Relaxed structures from a DFT study of atomic Cl adsorbed on Co/Si-terminated CoSi(100) precovered with 0.6 iPr-dad per nm²

They can include metastable forms and reference structures, such as a clean host or a free molecule. Learned potentials proposed many of the starting structures, and made any amorphous part.

A slab (C8ClCo64H16N2Si64), relaxed in rev-vdW-DF2 with the first 64 atoms held:
155
Lattice="12.4992 0 0 0 12.4992 0 0 0 25" pbc="T T F"
Co 0 2.219 6
Co 6.25 2.219 6
Co 3.125 5.344 6
Co 9.374 5.344 6
Co 0 8.469 6
Co 6.25 8.469 6
Co 3.125 11.594 6
Co 9.374 11.594 6
Si 0.983 0 6.055
Si 7.232 0 6.055
Si 4.107 3.125 6.055
Si 10.357 3.125 6.055
Si 0.983 6.25 6.055
Si 7.232 6.25 6.055
Si 4.107 9.374 6.055
Si 10.357 9.374 6.055
Si 4.687 0.58 6.874
Si 10.937 0.58 6.874
Co 2.468 1.562 6.929
Co 8.718 1.562 6.929
Si 1.562 3.704 6.874
Si 7.812 3.704 6.874
Co 5.593 4.687 6.929
Co 11.842 4.687 6.929
Si 4.687 6.829 6.874
Si 10.937 6.829 6.874
Co 2.468 7.812 6.929
Co 8.718 7.812 6.929
Si 1.562 9.954 6.874
Si 7.812 9.954 6.874
Co 5.593 10.937 6.929
Co 11.842 10.937 6.929
Co 4.687 2.468 8.21
Co 10.937 2.468 8.21
Co 1.562 5.593 8.21
Co 7.812 5.593 8.21
Co 4.687 8.718 8.21
Co 10.937 8.718 8.21
Co 1.562 11.842 8.21
Co 7.812 11.842 8.21
Si 0.58 1.562 8.264
Si 6.829 1.562 8.264
Si 3.704 4.687 8.264
Si 9.954 4.687 8.264
Si 0.58 7.812 8.264
Si 6.829 7.812 8.264
Si 3.704 10.937 8.264
Si 9.954 10.937 8.264
Co 5.344 0 9.139
Co 11.594 0 9.139
Si 3.125 0.983 9.084
Si 9.374 0.983 9.084
Co 2.219 3.125 9.139
Co 8.469 3.125 9.139
Si 0 4.107 9.084
Si 6.25 4.107 9.084
Co 5.344 6.25 9.139
Co 11.594 6.25 9.139
Si 3.125 7.232 9.084
Si 9.374 7.232 9.084
Co 2.219 9.374 9.139
Co 8.469 9.374 9.139
Si 0 10.357 9.084
Si 6.25 10.357 9.084
Co 0 2.21 10.448
Co 6.256 2.206 10.417
Co 3.136 5.339 10.414
Co 9.378 5.344 10.412
Co 0.008 8.46 10.431
Co 6.261 8.474 10.427
Co 3.142 11.583 10.418
Co 9.399 11.61 10.438
Si 7.247 0 10.495
Si 4.108 3.122 10.485
Si 10.361 3.11 10.514
Si 0.978 6.239 10.49
Si 7.226 6.268 10.476
Si 4.108 9.375 10.495
Si 10.361 9.373 10.494
Si 0.984 12.489 10.486
Si 4.689 0.561 11.295
Si 10.978 0.577 11.348
Co 2.486 1.517 11.296
Si 1.591 3.687 11.277
Si 7.796 3.712 11.283
Co 5.596 4.671 11.292
Si 4.686 6.824 11.298
Si 10.944 6.814 11.324
Co 2.481 7.774 11.308
Co 8.732 7.799 11.31
Si 1.575 9.928 11.295
Si 7.821 9.953 11.307
Co 5.618 10.914 11.313
Co 11.858 10.926 11.334
Co 8.755 1.556 11.377
Co 11.865 4.652 11.364
Co 4.727 2.49 12.598
Co 1.606 5.602 12.603
Co 7.814 5.643 12.582
Co 4.73 8.741 12.612
Co 10.965 8.715 12.625
Co 1.625 11.837 12.591
Co 7.877 11.874 12.629
Si 6.825 1.56 12.736
Si 9.895 4.735 12.665
Si 0.616 1.513 12.837
Co 10.953 2.504 12.752
Si 3.738 4.677 12.846
Si 0.573 7.732 12.827
Si 6.854 7.812 12.847
Si 9.992 10.892 12.83
Si 3.74 10.91 12.863
Co 2.255 3.048 13.373
Co 5.326 6.215 13.408
Co 2.204 9.293 13.396
Co 8.45 9.338 13.428
Co 5.341 12.456 13.406
Si 3.223 0.92 13.463
Si 9.476 0.856 13.531
Co 8.426 3.132 13.456
Si 0.217 4.028 13.492
Si 6.311 4.101 13.454
Co 11.468 6.152 13.538
Si 3.219 7.183 13.466
Si 9.411 7.215 13.503
Si 0.11 10.26 13.457
Si 6.344 10.335 13.477
Co 11.621 12.353 13.531
C 10.895 3.08 14.757
N 11.65 4.34 14.903
N 8.818 1.853 14.977
C 9.475 3.068 15.166
H 7.042 0.831 15.335
H 11.438 2.253 15.252
Cl 11.87 12.448 15.739
H 1.092 6.163 15.827
H 11.928 6.826 15.844
C 7.809 1.336 15.954
H 9.121 3.712 15.979
H 6.743 3.236 16.131
H 8.91 11.972 16.233
H 1.479 3.689 16.285
C 12.055 4.696 16.297
C 0.117 6.111 16.333
C 8.476 0.284 16.836
C 7.128 2.425 16.769
H 0.156 2.665 16.901
C 0.551 3.69 16.882
H 11.123 4.673 16.894
H 6.272 1.983 17.298
H 9.287 0.726 17.434
H 0.252 6.44 17.374
H 7.802 2.855 17.526
H 7.727 12.35 17.516
H 0.808 3.976 17.913

A slab (C8ClCo64H16N2Si64), relaxed in rev-vdW-DF2 with the first 64 atoms held:
155
Lattice="12.4992 0 0 0 12.4992 0 0 0 25" pbc="T T F"
Co 0 2.219 6
Co 6.25 2.219 6
Co 3.125 5.344 6
Co 9.374 5.344 6
Co 0 8.469 6
Co 6.25 8.469 6
Co 3.125 11.594 6
Co 9.374 11.594 6
Si 0.983 0 6.055
Si 7.232 0 6.055
Si 4.107 3.125 6.055
Si 10.357 3.125 6.055
Si 0.983 6.25 6.055
Si 7.232 6.25 6.055
Si 4.107 9.374 6.055
Si 10.357 9.374 6.055
Si 4.687 0.58 6.874
Si 10.937 0.58 6.874
Co 2.468 1.562 6.929
Co 8.718 1.562 6.929
Si 1.562 3.704 6.874
Si 7.812 3.704 6.874
Co 5.593 4.687 6.929
Co 11.842 4.687 6.929
Si 4.687 6.829 6.874
Si 10.937 6.829 6.874
Co 2.468 7.812 6.929
Co 8.718 7.812 6.929
Si 1.562 9.954 6.874
Si 7.812 9.954 6.874
Co 5.593 10.937 6.929
Co 11.842 10.937 6.929
Co 4.687 2.468 8.21
Co 10.937 2.468 8.21
Co 1.562 5.593 8.21
Co 7.812 5.593 8.21
Co 4.687 8.718 8.21
Co 10.937 8.718 8.21
Co 1.562 11.842 8.21
Co 7.812 11.842 8.21
Si 0.58 1.562 8.264
Si 6.829 1.562 8.264
Si 3.704 4.687 8.264
Si 9.954 4.687 8.264
Si 0.58 7.812 8.264
Si 6.829 7.812 8.264
Si 3.704 10.937 8.264
Si 9.954 10.937 8.264
Co 5.344 0 9.139
Co 11.594 0 9.139
Si 3.125 0.983 9.084
Si 9.374 0.983 9.084
Co 2.219 3.125 9.139
Co 8.469 3.125 9.139
Si 0 4.107 9.084
Si 6.25 4.107 9.084
Co 5.344 6.25 9.139
Co 11.594 6.25 9.139
Si 3.125 7.232 9.084
Si 9.374 7.232 9.084
Co 2.219 9.374 9.139
Co 8.469 9.374 9.139
Si 0 10.357 9.084
Si 6.25 10.357 9.084
Co 0.011 2.216 10.416
Co 6.255 2.219 10.416
Co 3.136 5.348 10.426
Co 9.384 5.329 10.435
Co 0.016 8.46 10.418
Co 6.267 8.483 10.434
Co 3.13 11.585 10.417
Co 9.376 11.589 10.445
Si 0.982 -0.001 10.486
Si 4.104 3.142 10.477
Si 10.352 3.114 10.492
Si 0.982 6.25 10.494
Si 7.239 6.241 10.491
Si 4.118 9.38 10.492
Si 10.355 9.361 10.49
Si 7.237 12.484 10.519
Si 4.675 0.589 11.288
Si 10.966 0.564 11.279
Co 2.473 1.546 11.295
Si 1.564 3.7 11.298
Si 7.823 3.692 11.331
Co 11.859 4.648 11.31
Co 5.612 4.674 11.31
Si 4.691 6.827 11.304
Si 10.95 6.798 11.294
Co 2.488 7.789 11.31
Co 8.744 7.77 11.329
Si 1.563 9.936 11.293
Si 7.849 9.954 11.328
Co 11.86 10.894 11.299
Co 8.74 1.524 11.372
Co 5.627 10.94 11.375
Co 4.693 2.52 12.586
Co 10.983 2.481 12.605
Co 1.608 5.617 12.611
Co 7.853 5.613 12.629
Co 10.986 8.7 12.59
Co 4.731 8.754 12.618
Co 1.602 11.864 12.598
Si 6.774 1.611 12.679
Si 3.7 10.937 12.742
Si 0.618 1.555 12.848
Si 9.95 4.621 12.835
Si 6.843 7.779 12.774
Si 9.999 10.893 12.843
Co 7.839 11.884 12.77
Si 3.735 4.69 12.85
Si 0.609 7.788 12.859
Co 2.207 3.093 13.409
Co 5.327 6.218 13.424
Co 11.586 6.17 13.395
Co 2.212 9.33 13.401
Co 8.471 9.285 13.423
Co 11.638 12.427 13.373
Co 5.302 0.006 13.472
Si 9.597 0.911 13.499
Si 3.188 0.979 13.459
Co 8.358 3.036 13.528
Si 0.099 4.059 13.464
Si 6.301 4.101 13.5
Si 3.218 7.208 13.472
Si 9.498 7.151 13.534
Si 6.35 10.22 13.52
Si 0.095 10.291 13.459
C 7.795 12.427 14.777
N 8.55 1.179 14.933
N 5.698 11.218 14.973
C 6.366 12.426 15.172
H 8.334 11.602 15.28
H 3.988 10.112 15.38
Cl 8.818 8.153 15.51
H 10.481 3.018 15.834
H 8.811 3.663 15.862
H 6.018 0.565 15.993
C 4.736 10.672 15.975
H 3.571 0.011 16.132
H 10.898 0.552 16.289
C 8.963 1.538 16.32
H 5.95 8.881 16.258
C 9.511 2.958 16.35
C 4.01 11.738 16.782
C 9.977 0.545 16.897
H 8.038 1.504 16.928
C 5.489 9.68 16.858
H 9.592 12.014 16.921
H 3.189 11.262 17.337
H 9.652 3.294 17.388
H 6.287 10.188 17.424
H 4.671 12.224 17.516
H 4.796 9.217 17.576
H 10.24 0.831 17.926

A slab (C8ClCo64H16N2Si64), relaxed in rev-vdW-DF2 with the first 64 atoms held:
155
Lattice="12.4992 0 0 0 12.4992 0 0 0 25" pbc="T T F"
Co 0 2.219 6
Co 6.25 2.219 6
Co 3.125 5.344 6
Co 9.374 5.344 6
Co 0 8.469 6
Co 6.25 8.469 6
Co 3.125 11.594 6
Co 9.374 11.594 6
Si 0.983 0 6.055
Si 7.232 0 6.055
Si 4.107 3.125 6.055
Si 10.357 3.125 6.055
Si 0.983 6.25 6.055
Si 7.232 6.25 6.055
Si 4.107 9.374 6.055
Si 10.357 9.374 6.055
Si 4.687 0.58 6.874
Si 10.937 0.58 6.874
Co 2.468 1.562 6.929
Co 8.718 1.562 6.929
Si 1.562 3.704 6.874
Si 7.812 3.704 6.874
Co 5.593 4.687 6.929
Co 11.842 4.687 6.929
Si 4.687 6.829 6.874
Si 10.937 6.829 6.874
Co 2.468 7.812 6.929
Co 8.718 7.812 6.929
Si 1.562 9.954 6.874
Si 7.812 9.954 6.874
Co 5.593 10.937 6.929
Co 11.842 10.937 6.929
Co 4.687 2.468 8.21
Co 10.937 2.468 8.21
Co 1.562 5.593 8.21
Co 7.812 5.593 8.21
Co 4.687 8.718 8.21
Co 10.937 8.718 8.21
Co 1.562 11.842 8.21
Co 7.812 11.842 8.21
Si 0.58 1.562 8.264
Si 6.829 1.562 8.264
Si 3.704 4.687 8.264
Si 9.954 4.687 8.264
Si 0.58 7.812 8.264
Si 6.829 7.812 8.264
Si 3.704 10.937 8.264
Si 9.954 10.937 8.264
Co 5.344 0 9.139
Co 11.594 0 9.139
Si 3.125 0.983 9.084
Si 9.374 0.983 9.084
Co 2.219 3.125 9.139
Co 8.469 3.125 9.139
Si 0 4.107 9.084
Si 6.25 4.107 9.084
Co 5.344 6.25 9.139
Co 11.594 6.25 9.139
Si 3.125 7.232 9.084
Si 9.374 7.232 9.084
Co 2.219 9.374 9.139
Co 8.469 9.374 9.139
Si 0 10.357 9.084
Si 6.25 10.357 9.084
Co 0.01 2.214 10.424
Co 6.264 2.216 10.419
Co 9.384 5.34 10.429
Co 3.136 5.351 10.432
Co 0.025 8.472 10.423
Co 6.263 8.457 10.42
Co 3.148 11.59 10.423
Co 9.386 11.591 10.425
Si 0.99 0.003 10.474
Si 7.233 0.003 10.489
Si 4.103 3.121 10.491
Si 10.357 3.123 10.492
Si 7.231 6.246 10.497
Si 0.989 6.253 10.496
Si 4.112 9.367 10.485
Si 10.367 9.368 10.48
Si 4.704 0.563 11.29
Si 10.949 0.57 11.318
Co 2.481 1.542 11.334
Co 8.735 1.538 11.314
Si 1.575 3.693 11.328
Si 7.815 3.691 11.305
Co 5.602 4.652 11.31
Co 11.857 4.664 11.311
Si 4.693 6.814 11.307
Si 10.947 6.818 11.301
Co 8.741 7.787 11.309
Si 7.812 9.939 11.293
Si 1.591 9.951 11.305
Co 5.615 10.897 11.299
Co 11.859 10.921 11.339
Co 2.467 7.834 11.361
Co 4.721 2.462 12.595
Co 10.974 2.486 12.613
Co 1.591 5.627 12.622
Co 7.851 5.609 12.614
Co 4.736 8.728 12.601
Co 11 8.738 12.596
Co 1.575 11.847 12.566
Co 7.848 11.867 12.604
Si 9.953 10.943 12.733
Si 0.572 1.521 12.769
Si 3.707 4.643 12.842
Si 9.981 4.673 12.845
Si 3.71 10.911 12.804
Si 6.848 1.543 12.857
Si 0.623 7.789 12.856
Si 6.86 7.79 12.852
Co 8.457 3.076 13.414
Co 5.327 6.185 13.407
Co 11.58 6.206 13.418
Co 8.472 9.33 13.398
Co 5.334 12.425 13.389
Si 3.233 0.889 13.514
Si 9.458 0.954 13.487
Co 2.173 3.053 13.474
Si 0.078 4.076 13.468
Si 6.333 4.054 13.466
Si 3.214 7.181 13.484
Si 9.47 7.202 13.465
Si 0.082 10.249 13.482
Si 6.35 10.305 13.459
Co 11.567 12.442 13.534
Co 2.216 9.343 13.622
H 10.099 10.115 15.142
N 12.004 10.97 15.051
H 4.24 8.947 15.431
N 2.454 10.01 15.38
Cl 2.604 1.899 15.5
C 0.531 11.528 15.829
H 11.725 8.429 15.946
C 10.866 10.428 15.879
C 1.817 11.037 15.983
C 3.597 9.445 16.171
H 4.714 11.325 16.211
H 10.015 12.401 16.234
H 0.245 12.355 16.483
H 2.486 7.621 16.594
C 11.328 9.188 16.638
C 10.246 11.479 16.79
H 2.372 11.564 16.765
C 4.464 10.488 16.883
C 3.063 8.386 17.136
H 10.478 8.746 17.178
H 5.405 10.004 17.183
H 9.304 11.085 17.198
H 12.112 9.442 17.368
H 10.899 11.73 17.639
H 3.896 7.889 17.655
H 3.999 10.891 17.796
H 2.406 8.845 17.892

A slab (C8ClCo64H16N2Si64), relaxed in rev-vdW-DF2 with the first 64 atoms held:
155
Lattice="12.4992 0 0 0 12.4992 0 0 0 25" pbc="T T F"
Co 0 2.219 6
Co 6.25 2.219 6
Co 3.125 5.344 6
Co 9.374 5.344 6
Co 0 8.469 6
Co 6.25 8.469 6
Co 3.125 11.594 6
Co 9.374 11.594 6
Si 0.983 0 6.055
Si 7.232 0 6.055
Si 4.107 3.125 6.055
Si 10.357 3.125 6.055
Si 0.983 6.25 6.055
Si 7.232 6.25 6.055
Si 4.107 9.374 6.055
Si 10.357 9.374 6.055
Si 4.687 0.58 6.874
Si 10.937 0.58 6.874
Co 2.468 1.562 6.929
Co 8.718 1.562 6.929
Si 1.562 3.704 6.874
Si 7.812 3.704 6.874
Co 5.593 4.687 6.929
Co 11.842 4.687 6.929
Si 4.687 6.829 6.874
Si 10.937 6.829 6.874
Co 2.468 7.812 6.929
Co 8.718 7.812 6.929
Si 1.562 9.954 6.874
Si 7.812 9.954 6.874
Co 5.593 10.937 6.929
Co 11.842 10.937 6.929
Co 4.687 2.468 8.21
Co 10.937 2.468 8.21
Co 1.562 5.593 8.21
Co 7.812 5.593 8.21
Co 4.687 8.718 8.21
Co 10.937 8.718 8.21
Co 1.562 11.842 8.21
Co 7.812 11.842 8.21
Si 0.58 1.562 8.264
Si 6.829 1.562 8.264
Si 3.704 4.687 8.264
Si 9.954 4.687 8.264
Si 0.58 7.812 8.264
Si 6.829 7.812 8.264
Si 3.704 10.937 8.264
Si 9.954 10.937 8.264
Co 5.344 0 9.139
Co 11.594 0 9.139
Si 3.125 0.983 9.084
Si 9.374 0.983 9.084
Co 2.219 3.125 9.139
Co 8.469 3.125 9.139
Si 0 4.107 9.084
Si 6.25 4.107 9.084
Co 5.344 6.25 9.139
Co 11.594 6.25 9.139
Si 3.125 7.232 9.084
Si 9.374 7.232 9.084
Co 2.219 9.374 9.139
Co 8.469 9.374 9.139
Si 0 10.357 9.084
Si 6.25 10.357 9.084
Co 0.017 2.224 10.424
Co 6.272 2.219 10.424
Co 3.141 5.338 10.421
Co 9.396 5.334 10.417
Co 0.008 8.461 10.429
Co 6.259 8.463 10.426
Co 3.135 11.586 10.428
Co 9.388 11.607 10.43
Si 7.236 0.004 10.5
Si 4.119 3.116 10.485
Si 10.367 3.128 10.488
Si 7.234 6.248 10.475
Si 0.983 6.251 10.482
Si 4.106 9.367 10.493
Si 10.355 9.375 10.483
Si 0.984 12.497 10.496
Si 4.698 0.564 11.303
Si 10.95 0.573 11.305
Co 2.494 1.533 11.308
Si 1.569 3.691 11.295
Si 7.839 3.694 11.301
Co 5.615 4.668 11.342
Co 11.853 4.685 11.339
Si 4.703 6.817 11.318
Si 10.947 6.812 11.325
Co 2.483 7.784 11.308
Co 8.721 7.79 11.29
Si 1.564 9.939 11.304
Si 7.815 9.946 11.303
Co 5.607 10.905 11.315
Co 11.851 10.909 11.305
Co 8.72 1.581 11.358
Co 4.753 2.485 12.605
Co 10.986 2.486 12.607
Co 1.604 5.616 12.591
Co 7.833 5.589 12.571
Co 4.72 8.72 12.615
Co 10.956 8.731 12.595
Co 1.602 11.855 12.614
Co 7.852 11.853 12.621
Si 3.708 4.694 12.735
Si 9.955 4.649 12.801
Si 0.576 7.767 12.825
Si 6.839 7.78 12.83
Si 3.723 10.906 12.844
Si 0.62 1.545 12.853
Si 6.872 1.525 12.853
Si 9.982 10.911 12.866
Co 2.231 3.08 13.395
Si 9.419 7.185 13.432
Co 2.186 9.312 13.416
Co 8.448 9.312 13.414
Co 5.329 12.44 13.412
Co 11.592 12.445 13.404
Si 3.222 0.946 13.467
Si 9.475 0.923 13.466
Si 0.114 4.043 13.472
Si 6.332 3.995 13.489
Co 11.57 6.134 13.545
Co 5.322 6.201 13.531
Si 3.196 7.195 13.486
Si 0.075 10.302 13.466
Si 6.334 10.306 13.471
Co 8.46 3.064 13.622
N 5.792 4.764 15.048
H 3.86 3.978 15.174
N 8.635 3.594 15.428
H 10.349 2.425 15.621
Cl 11.672 6.512 15.714
C 6.858 5.286 15.81
C 4.644 4.27 15.899
H 5.439 2.244 15.989
C 8.093 4.692 16.004
H 8.3 1.023 16.059
H 3.878 6.281 16.24
C 9.563 2.797 16.297
H 6.624 6.154 16.431
C 5.064 3.024 16.67
H 8.687 5.176 16.786
C 4.076 5.356 16.803
C 8.791 1.599 16.859
H 10.766 4.465 17.049
H 4.197 2.617 17.211
H 3.12 5.01 17.223
H 9.478 0.928 17.397
H 5.85 3.26 17.403
C 10.254 3.566 17.421
H 8.014 1.939 17.562
H 4.748 5.587 17.643
H 11.013 2.901 17.86
H 9.561 3.846 18.229

A slab (C8Co64H16N2Si64), relaxed in rev-vdW-DF2 with the first 64 atoms held:
154
Lattice="12.4992 0 0 0 12.4992 0 0 0 25" pbc="T T F"
Co 0 2.219 6
Co 6.25 2.219 6
Co 3.125 5.344 6
Co 9.374 5.344 6
Co 0 8.469 6
Co 6.25 8.469 6
Co 3.125 11.594 6
Co 9.374 11.594 6
Si 0.983 0 6.055
Si 7.232 0 6.055
Si 4.107 3.125 6.055
Si 10.357 3.125 6.055
Si 0.983 6.25 6.055
Si 7.232 6.25 6.055
Si 4.107 9.374 6.055
Si 10.357 9.374 6.055
Si 4.687 0.58 6.874
Si 10.937 0.58 6.874
Co 2.468 1.562 6.929
Co 8.718 1.562 6.929
Si 1.562 3.704 6.874
Si 7.812 3.704 6.874
Co 5.593 4.687 6.929
Co 11.842 4.687 6.929
Si 4.687 6.829 6.874
Si 10.937 6.829 6.874
Co 2.468 7.812 6.929
Co 8.718 7.812 6.929
Si 1.562 9.954 6.874
Si 7.812 9.954 6.874
Co 5.593 10.937 6.929
Co 11.842 10.937 6.929
Co 4.687 2.468 8.21
Co 10.937 2.468 8.21
Co 1.562 5.593 8.21
Co 7.812 5.593 8.21
Co 4.687 8.718 8.21
Co 10.937 8.718 8.21
Co 1.562 11.842 8.21
Co 7.812 11.842 8.21
Si 0.58 1.562 8.264
Si 6.829 1.562 8.264
Si 3.704 4.687 8.264
Si 9.954 4.687 8.264
Si 0.58 7.812 8.264
Si 6.829 7.812 8.264
Si 3.704 10.937 8.264
Si 9.954 10.937 8.264
Co 5.344 0 9.139
Co 11.594 0 9.139
Si 3.125 0.983 9.084
Si 9.374 0.983 9.084
Co 2.219 3.125 9.139
Co 8.469 3.125 9.139
Si 0 4.107 9.084
Si 6.25 4.107 9.084
Co 5.344 6.25 9.139
Co 11.594 6.25 9.139
Si 3.125 7.232 9.084
Si 9.374 7.232 9.084
Co 2.219 9.374 9.139
Co 8.469 9.374 9.139
Si 0 10.357 9.084
Si 6.25 10.357 9.084
Co 0.003 2.216 10.444
Co 6.258 2.208 10.417
Co 3.138 5.344 10.415
Co 9.376 5.34 10.413
Co 0.006 8.45 10.429
Co 6.26 8.475 10.426
Co 3.135 11.585 10.425
Co 9.398 11.609 10.439
Si 7.245 0.002 10.494
Si 4.109 3.125 10.485
Si 10.361 3.111 10.518
Si 0.979 6.243 10.49
Si 7.226 6.266 10.476
Si 4.106 9.377 10.495
Si 10.357 9.368 10.492
Si 0.983 12.489 10.498
Si 4.689 0.564 11.295
Si 10.968 0.584 11.31
Co 2.491 1.524 11.301
Si 1.596 3.694 11.277
Si 7.799 3.711 11.288
Co 5.599 4.673 11.294
Si 4.687 6.829 11.299
Si 10.943 6.81 11.321
Co 2.479 7.782 11.313
Co 8.729 7.796 11.308
Si 1.563 9.933 11.3
Si 7.822 9.951 11.309
Co 5.614 10.915 11.314
Co 11.862 10.898 11.303
Co 8.755 1.562 11.378
Co 11.868 4.645 11.37
Co 4.734 2.495 12.598
Co 1.61 5.613 12.602
Co 7.816 5.641 12.585
Co 4.73 8.745 12.613
Co 10.968 8.719 12.618
Co 1.617 11.845 12.615
Co 7.865 11.87 12.62
Si 6.828 1.557 12.738
Si 9.896 4.731 12.672
Si 0.647 1.541 12.85
Co 10.97 2.5 12.766
Si 3.746 4.691 12.845
Si 0.573 7.746 12.83
Si 6.856 7.815 12.849
Si 3.738 10.912 12.859
Si 10.002 10.904 12.866
Co 2.273 3.066 13.374
Co 5.33 6.222 13.41
Co 2.194 9.303 13.404
Co 8.455 9.338 13.427
Co 11.618 12.436 13.388
Co 5.341 12.456 13.405
Si 9.485 0.834 13.517
Si 3.233 0.933 13.469
Co 8.431 3.126 13.47
Si 0.232 4.043 13.499
Si 6.313 4.106 13.461
Co 11.48 6.156 13.515
Si 3.219 7.195 13.472
Si 9.417 7.215 13.499
Si 0.089 10.296 13.464
Si 6.342 10.333 13.479
C 10.924 3.052 14.774
N 11.678 4.303 14.931
N 8.833 1.835 14.97
C 9.494 3.048 15.168
H 11.46 2.229 15.286
H 7.146 0.699 15.384
H 1.102 6.145 15.836
H 11.933 6.79 15.876
C 7.881 1.281 15.975
H 9.149 3.679 15.995
H 6.677 3.094 16.114
H 1.518 3.675 16.304
C 12.083 4.662 16.32
H 9.13 12.02 16.275
C 0.134 6.082 16.357
C 7.132 2.338 16.773
C 8.653 0.314 16.871
H 0.206 2.641 16.926
C 0.593 3.67 16.904
H 11.155 4.631 16.923
H 6.321 1.851 17.333
H 9.437 0.846 17.433
H 0.281 6.407 17.398
H 7.783 2.845 17.501
H 7.97 12.339 17.591
H 0.848 3.955 17.936
